| Formula | Symmetry | Case | Theory | Remark | Result |
|---|---|---|---|---|---|
| Si3Ge (P-4m2) with In on 3.12% of the Ge sites (3.8×10²⁰ cm⁻³) | - | ordered alloy, periodic array of neutral dopants, at the undoped r2SCAN lattice, no spin-orbit coupling | HSE06 on r2SCAN geometries | not checked against measurements | Fermi level position below the valence band maximum 0.178 eV; conduction band minimum relative to the Fermi level 0.953 eV |
| reaction Ru(C2H5)Cp(CO)2* → RuCp(CO)2* + C2H5* on Ru(10-15) precovered with 8.9 NH per nm² | - | lateral cell area: 1.69 nm² | RPBE//rev-vdW-DF2 | the reactant is unbound in this method, so this means little | Ea from the adsorbed reactant 1.79 eV |
| dissociation of adsorbed SiCl3I into adsorbed SiCl3 and I on Si/Ti-terminated C54 TiSi2(131) (a < b < c setting) | - | - | rev-vdW-DF2 | this method missed its lab check; an adsorbate has partly split; it probably has a faster way to split | Ea from the adsorbed reactant 0.19 eV |
| β-phase Si3N4 (0001) surface with areal densities of 6.0 NH2/nm² and 6.0 NH/nm² | - | band of the bend of NH bonded to Hf and Si (mixed with the symmetric N-C stretch of CH3 bonded to N; one mode per cell) at the reacting site after the step N-H* + Hf(NMe2)4 → N-Hf(NMe2)3* + HNMe2, A_cell = 1.5 nm² | r2SCAN+rVV10 | the product may have lower forms | share of the assigned vibration in the band 48 % |
| initially bare tetragonal SrTiO3(001), SrO-ended, after adsorbing 9.9 HBr per nm² | - | 1.21 nm² cell | r2SCAN+rVV10 | a lower structure may exist; a rebuilt layer, which a real surface needn't reach | broken backbonds per supercell 33 |
| formation of B(CH2)(CH3)2 and OH from B(CH3)3 and a free O atom via gas-phase abstraction | - | - | CCSD(T)//ωB97X-D3(BJ) | - | ΔHr(T = 298 K) -24.6 kJ/mol |
| quartz-type GeO2 | - | N-Al pair (NO–AlGe), charge +1, spin 1/2, about C1 symmetry, nucleus: Ge with 4 O at 1.71 to 1.77 Å, 4.21 Å from the atom with the most spin | DD-PBE0 on HSE06 geometries | the isotropic part lacks core polarization | isotropic ⁷³Ge hyperfine constant -3.86 MHz; b(⁷³Ge) (hyperfine tensor with A∥ = a + 2b) -0.34 MHz |
| wurtzite AlN | P63mc | Y on Al's site next to a vacancy of N, charge 0, spin 1/2, about Cs symmetry, nucleus: Al with 4 N at 1.88 to 1.93 Å, 4.78 Å from the atom with the most spin | DD-PBE0 on HSE06 geometries | - | ²⁷Al CQ 3.96 MHz; net unpaired spin inside the atomic Voronoi polyhedron 0.007 electrons |
| H interstitial near where pseudomorphic In0.5Ga0.5As meets the (001) face of InP | - | 7.0 Å into the InP from interface 1, bonded to 1 P at charge +1, bonded to 1 In at charge -1, Fermi level at the VBM of In0.5Ga0.5As, against H2 molecules | HISS | one site in one model; its depth differs with its charge; not checked against measurements | E_form(q = +1) 0.42 eV; E_form(q = -1) 2.49 eV |
| a-Ga2O3:H_i | - | 180-atom cell, configuration 6, Fermi energy at the conduction band edge, ½H2 reference | DFT-HSE06 | a learned potential made the glass; not checked against measurements; includes a lasting rearrangement of the glass | formation energy of the charge -1 defect at its most stable site as an OH group with two electrons trapped alongside -0.17 eV |
| amorphous SiBCN with 8 at.% H (Si28B24N54C8H10 model) | - | reaction B-C + HBr → B-Br + H-C of one molecule with one B-C bond, via the lowest-energy TS located among the bonds studied | r2SCAN+rVV10 | barely checked against measurements; the glass is a bond-switching model; this glass's gap and easiest reactions may be those of defects; probably about 0.2 eV too low, to judge by coupled cluster on molecules; the molecule may have easier ways to react | transition-state energy above the molecule's lowest state beside the bond 2.14 eV |
| amorphous In-Ga-Zn-O (In:Ga:Zn = 3:1:1) | - | O atom (bonded to 1 In and 2 Ga; to 2 In and 2 Ga without the defect; 3.22 Å from the defect) at an O vacancy with one H 2.7 Å away (charge -1; as H on metal; the missing O was bonded to 2 In and 1 Ga; the metals nearest to the vacant site are In at 1.5 Å, Ga at 1.7 Å, In at 2.9 Å, Zn at 3.2 Å and In at 3.3 Å) | DFT-r2SCAN | such values missed their lab check; a learned potential made the glass; metals trap two of the electrons, and in HSE06 such forms are almost never as stable as charge +1; includes a lasting rearrangement of the glass | ¹⁷O NMR quadrupolar coupling parameter C_Q 4.84 MHz; EFG tensor asymmetry 0.25 |